With r²SCAN, we obtain for Ga₂Ca₂Se₂S₃ [#164] a minimum matching area on Ge(001) within 2% lattice mismatch of 145 Å² and an epitaxial strain on Ge(001) (best simple match) of 2.3 %.

Calculations on orthorhombic calcium bismuth tantalate with r²SCAN yield a minimum matching area on Ge(001) within 2% lattice mismatch of 145 Å² and an epitaxial strain on Ge(001) (best simple match) of 4.4 %.

Calculations on VNiTe₂ [#53] with r²SCAN yield a minimum matching area on Ge(001) within 2% lattice mismatch of 241 Å² and an epitaxial strain on Ge(001) (best simple match) of 5.9 %.